First-principles data

| Compound | Symmetry | Case | Functional | Remark | Result |
|---|---|---|---|---|---|
| Mg$_{2}$ZnO$_{3}$ | P$\bar{3}$m1, No. 164 | -1.2% biaxial strain in the (0001) plane | r2SCAN+D4 | - | calculated E$_{gap}$ 3.9 eV |
| Ba2RuSnO6 | P4/mmm, no. 123 | - | LAK | - | magnetic moment 0.2 μB per atom |
| SrGa$_{2}$HfO$_{6}$ | R32, No. 155 | - | PBEsol | - | average electron effective mass 0.44 m0 |
| VPt$_{2}$Se$_{4}$Te$_{2}$ | P$\bar{3}$m1, No. 164 | at 2 GPa | vdW-DF-cx | - | near-Fermi-level density of states (DOS, window half-width ≈ 0.2 eV) 0.486 states/eV per atom; spin polarisation near the Fermi level 68.68 %; maximum atom-resolved spin moment 1.689 Bohr magnetons |
| Hf$_{2}$VN$_{3}$ | I4/mmm, No. 139 | - | PBE | - | magnetic moment 0.2 μB per atom |
| GaSBr | Pmmn | -1.2% uniaxial strain along [010] | PBE+D3(BJ) | without LO-TO splitting | highest phonon wavenumber at q = 0 (without LO–TO splitting) 350 1/cm |
| Sr$_{2}$GeReO$_{6}$ | P$\bar{3}$m1, No. 164 | - | BLYP | not the ground state | near-Fermi-level density of states (DOS, window half-width ≈ 0.2 eV) 0.243 states/eV per atom; spin polarisation near the Fermi level 40.80 %; maximum atom-resolved spin moment 2.080 Bohr magnetons |
| InBSb2 | P3m1 | - | PET-OMAD-S (machine-learned potential) | - | modulus of rigidity (Hill average) 21.70 GPa; aggregate Young's modulus Y (VRH) 57.65 GPa; elastic tensor component C$_{11}$ 70.12 GPa; elastic tensor component C$_{12}$ 34.65 GPa; elastic tensor component C$_{13}$ 48.75 GPa; elastic tensor component C$_{33}$ 131.8 GPa |